DFT results

Hafnium-site sodium in orthorhombic HfN2Zr (space group Pmmn, #59) (substitution level 1/8) was studied in r2SCAN, where its electronic DOS in a window of about ±0.4 eV centered on the Fermi energy equals 0.247 states/eV per atom.
orthorhombic GaIn2Mg6 (space group Immm, #71) was studied in LDA, where its electronic DOS in a window of about ±0.4 eV centered on the Fermi energy equals 0.355 states/eV per atom.
Gold-site lithium (next to 2 Ni and 6 Sn) in trigonal Au3CuNi2Sn6 (space group P-31m, #162) (substitution level 1/9) was studied in r²SCAN+SOC, where its electronic DOS in a window of about ±0.4 eV centered on the Fermi energy equals 0.376 states/eV per atom.
Within HSE06, tetragonal Al3AuGa3La (space group P4mm, #99) is found to have an electronic DOS in a window of about ±0.4 eV centered on the Fermi energy of 0.198 states/eV per atom.